Simulation summary

Crystal	Space group	System	Functional	Remark	Result
Hf$_{3}$ZrO$_{8}$	P$\bar{4}$m2	-1.5% biaxial (100) strain at constant perpendicular cell length	PET-MAD-S 1.6 (machine-learned potential)	-	E$_{strained}$ − E$_{unstrained}$ 6.568 meV/atom; mean biaxial stress (tension positive) -6.665 GPa
15R-zinc monosulfide	R3m	shear strain of +4.5% between the [11$\bar{2}$0] and [1$\bar{1}$00] directions	Stillinger-Weber (force field)	-	E$_{strained}$ − E$_{unstrained}$ 3.010 meV/atom; shear stress 1.197 GPa
hexagonal Pd$_{2}$Ge	P$\bar{6}$2m	(0001)-plane biaxial strain: -1.5%	PET-OMAD-S (machine-learned potential)	-	E$_{strained}$ − E$_{unstrained}$ 1.119 meV/atom; mean biaxial stress (tension positive) -0.897 GPa
GeSi$_{7}$	P$\bar{4}$3m	under uniaxial strain of -2% in the [111] direction	Tersoff (force field)	-	E$_{strained}$ − E$_{unstrained}$ 4.290 meV/atom; uniaxial stress (+ tensile, − compressive) -3.371 GPa
CoNiSi$_{4}$	R$\bar{3}$m	under uniaxial strain of -0.8% in the [0001] direction	PET-MAD-S 1.6 (machine-learned potential)	-	E$_{strained}$ − E$_{unstrained}$ 0.692 meV/atom; uniaxial stress (+ tensile, − compressive) -2.173 GPa
zinc monoselenide (ZnSe)	P4/nmm	(001)-plane biaxial strain: +3%	revPBE+D3(BJ)	-	E$_{strained}$ − E$_{unstrained}$ 6.368 meV/atom; mean biaxial stress (tension positive) 1.638 GPa
NaSb	P2$_{1}$/c	under uniaxial strain of -1.5% in the [100] direction	PET-OMat-S (machine-learned potential)	-	E$_{strained}$ − E$_{unstrained}$ -0.081 meV/atom; uniaxial stress (+ tensile, − compressive) -0.028 GPa
SnPtSe$_{4}$	C2/m	(100)-plane biaxial strain: -2.4%	PBE+D3(BJ)	-	E$_{strained}$ − E$_{unstrained}$ 9.751 meV/atom; mean biaxial stress (tension positive) -2.969 GPa
CdZnS$_{2}$	P3m1	+4.5% biaxial (11$\bar{2}$0) strain at constant perpendicular cell length	MACE-MPA-0+D3(BJ) (machine-learned potential)	-	E$_{strained}$ − E$_{unstrained}$ 38.37 meV/atom; mean biaxial stress (tension positive) 5.503 GPa
ZrNiSi$_{2}$	Pmn2$_{1}$	under uniaxial strain of +3% in the [001] direction	PET-OMat-S (machine-learned potential)	-	E$_{strained}$ − E$_{unstrained}$ 4.699 meV/atom; uniaxial stress (+ tensile, − compressive) 3.479 GPa
Sr4MoFe3O12	P4/mmm	-1.5% uniaxial strain along [100]	PET-OMat-S (machine-learned potential)	-	E$_{strained}$ − E$_{unstrained}$ 1.877 meV/atom; uniaxial stress (+ tensile, − compressive) -3.263 GPa
hexagonal WC	P-6m2	-2% biaxial strain in the (0001) plane	PET-OMat-S (machine-learned potential)	-	E$_{strained}$ − E$_{unstrained}$ 22.91 meV/atom; mean biaxial stress (tension positive) -18.00 GPa
InGaAl2O6	Cm, #8	+1.5% biaxial strain in the (100) plane	PBEsol	-	E$_{strained}$ − E$_{unstrained}$ 3.826 meV/atom; mean biaxial stress (tension positive) 3.883 GPa
tetragonal barium iron arsenide	I4/mmm	(110)-plane biaxial strain: -2.25%	MACE-MPA-0 (machine-learned potential)	-	E$_{strained}$ − E$_{unstrained}$ 9.422 meV/atom; mean biaxial stress (tension positive) -3.514 GPa
Zn$_{3}$S$_{2}$Se	P3m1	(0001)-plane biaxial strain: -3%	Stillinger-Weber (force field)	-	E$_{strained}$ − E$_{unstrained}$ 17.65 meV/atom; mean biaxial stress (tension positive) -5.106 GPa
In$_{3}$Ga$_{5}$N$_{8}$	Pm	(001)-plane biaxial strain: +1.5%	GFN1-xTB (tight binding)	-	E$_{strained}$ − E$_{unstrained}$ 3.412 meV/atom; mean biaxial stress (tension positive) 2.467 GPa
Cu$_{6}$ZnBi	Pmm2	+2% biaxial (010) strain at constant perpendicular cell length	SevenNet-l3i5 (machine-learned potential)	-	E$_{strained}$ − E$_{unstrained}$ 7.951 meV/atom; mean biaxial stress (tension positive) 4.171 GPa
SrAuSi3	I4mm	+1.5% biaxial strain in the (001) plane	PBEsol	doubtful	E$_{strained}$ − E$_{unstrained}$ 4.014 meV/atom
RbKLa$_{2}$Te$_{4}$	C2/m	under uniaxial strain of +1% in the [001] direction	PBE	-	E$_{strained}$ − E$_{unstrained}$ 0.435 meV/atom; uniaxial stress (+ tensile, − compressive) 0.356 GPa
B3N2P	Imm2	+3% shear strain between [001] and [100]	PBE+D3	-	E$_{strained}$ − E$_{unstrained}$ 5.957 meV/atom; shear stress 8.232 GPa
WMoS$_{4}$	-	free-standing 2D crystal, -1% in-plane biaxial strain	PET-OMAD-S (machine-learned potential)	-	E$_{strained}$ − E$_{unstrained}$ 3.009 meV/atom; average in-plane stress σ$_{2D}$ (+ tensile, − compressive) -1.715 N/m
NbTi$_{3}$O$_{8}$	Immm	(001)-plane biaxial strain: -1%	PBEsol	-	E$_{strained}$ − E$_{unstrained}$ 4.255 meV/atom; mean biaxial stress (tension positive) -6.165 GPa
AlBiFe2O6	R3	-1.5% uniaxial strain along [0001]	PET-OMat-S (machine-learned potential)	-	E$_{strained}$ − E$_{unstrained}$ 1.331 meV/atom; uniaxial stress (+ tensile, − compressive) -2.510 GPa
Ba2SrTi3O9	Cm	+1% biaxial strain in the (001) plane	MACE-MPA-0+D3(BJ) (machine-learned potential)	-	E$_{strained}$ − E$_{unstrained}$ 2.372 meV/atom; mean biaxial stress (tension positive) 2.879 GPa
Sn4SSeTe2	P2/m, #10	+3% biaxial strain in the (001) plane, other dimensions held	rev-vdW-DF2	-	E$_{strained}$ − E$_{unstrained}$ 15.08 meV/atom; mean biaxial stress (tension positive) 2.528 GPa
zirconium titanate (ZrTiO$_{4}$)	Cmmm	+1% biaxial (001) strain at constant perpendicular cell length	rigid-ion Morse (force field)	-	E$_{strained}$ − E$_{unstrained}$ 3.989 meV/atom; mean biaxial stress (tension positive) 5.365 GPa
kesterite Cu2ZnSnSe4	I-4	-1.5% biaxial strain in the (001) plane	r2SCAN	-	E$_{strained}$ − E$_{unstrained}$ 2.586 meV/atom; mean biaxial stress (tension positive) -1.160 GPa
InGaAsSb	Pmm2	+1.6% biaxial strain in the (100) plane, other dimensions held	PBE	-	E$_{strained}$ − E$_{unstrained}$ 5.374 meV/atom; mean biaxial stress (tension positive) 1.692 GPa
MgCdSTe	P3m1	(0001)-plane biaxial strain: +1%	PBE+D3(BJ)	-	E$_{strained}$ − E$_{unstrained}$ 1.270 meV/atom; mean biaxial stress (tension positive) 0.695 GPa
Sr$_{2}$ScNbO$_{6}$	Amm2	(010)-plane biaxial strain: -3%	WC	-	E$_{strained}$ − E$_{unstrained}$ 23.69 meV/atom; mean biaxial stress (tension positive) -9.897 GPa
NaRb$_{3}$H$_{4}$	Pmmm	under uniaxial strain of -0.5% in the [010] direction	CHGNet 0.3.0 (machine-learned potential)	-	E$_{strained}$ − E$_{unstrained}$ 0.062 meV/atom; uniaxial stress (+ tensile, − compressive) -0.179 GPa
TaSbO$_{5}$	P2/m	(001)-plane biaxial strain: +2.4%	PET-MAD-S 1.6 (machine-learned potential)	-	E$_{strained}$ − E$_{unstrained}$ 20.80 meV/atom; mean biaxial stress (tension positive) 11.06 GPa